First-principles data

| crystal | method | result |
|---|---|---|
| film of tetragonal AgAuF4(100) on cubic Si(100) | r2SCAN+rVV10 with HSE06 band edges | VBO (AgAuF4 relative to Si) -1.44 eV; CBO (AgAuF4 relative to Si) -0.253 eV |
| film of tetragonal Rb2HgO2(101) on monoclinic BiVO4(110) | r2SCAN+rVV10 with HSE06 band edges | VBO (Rb2HgO2 relative to BiVO4) 0.491 eV; CBO (Rb2HgO2 relative to BiVO4) 0.745 eV |
| film of cubic Mg2GeO4(110) on cubic SrZrO3(110) | r2SCAN+rVV10 with HSE06 band edges | VBO (Mg2GeO4 relative to SrZrO3) -0.583 eV; CBO (Mg2GeO4 relative to SrZrO3) -0.182 eV |
| film of tetragonal InGaAs2(100) [zincblende (110)] on cubic GaAs(110) | r2SCAN+rVV10 with HSE06 band edges | VBO (InGaAs2 relative to GaAs) 0.139 eV; CBO (InGaAs2 relative to GaAs) -0.607 eV |
| film of cubic BaF2(111) on tetragonal TeO2(110) | r2SCAN+rVV10 with HSE06 band edges | VBO (BaF2 relative to TeO2) -2.90 eV; CBO (BaF2 relative to TeO2) 1.81 eV |
| film of cubic InAs(110) on rhombohedral CaCN2(01-12) | r2SCAN+rVV10 with HSE06 band edges | VBO (InAs relative to CaCN2) 1.28 eV; CBO (InAs relative to CaCN2) -3.28 eV |
| film of monoclinic Y2SiO5(10-1) on orthorhombic BaZnOS(110) | r2SCAN+rVV10 with HSE06 band edges | VBO (Y2SiO5 relative to BaZnOS) -1.57 eV; CBO (Y2SiO5 relative to BaZnOS) 1.62 eV |
| film of tetragonal CuAlSe2(110) on cubic YPtSb(110), coincidence cell 2 | r2SCAN+rVV10 with HSE06 band edges | VBO (CuAlSe2 relative to YPtSb) -1.11 eV; CBO (CuAlSe2 relative to YPtSb) 0.556 eV |